* reaction Rh(MeCp)(chd)* → Rh(MeCp)* + chd* on Rh(111) precovered with 5.7 NH per nm², 1.57 nm² cell, chd: 1,3-cyclohexadiene: rev-vdW-DF2 (remark: this method missed its lab check on clean surfaces' barriers; DFT didn't follow the whole path; it binds differently on the clean surface; the clean surface's value is doubtful) energy of the transition state less that on the clean surface, both relative to the gas 0.99 eV